[PET-OMAD-S (machine-learned potential)] tetragonal AgAuAl2Se4 in I-4, no. 82: formation energy per atom = -0.5 eV per atom
[r2SCAN+D3(BJ)] monoclinic TiPt2S3Se3 in Cm, no. 8, biaxially strained by -2.25% in the (001) plane: min. optical phonon freq. at Γ (imag. as negative) = -62.62 cm-1
[r2SCAN+D3(BJ)-ATM] RbAuSeS2 in C2/c: electron effective mass m* = 0.61 m_0
[r2SCAN] tetragonal Sr2LuAgF8 in I4/mmm, no. 139: min. optical phonon freq. at Γ (imag. as negative) = 62.79 cm-1, average high-frequency dielectric constant = 2.369, polarization-averaged long-wavelength refractive index = 1.539, ne − no = -0.009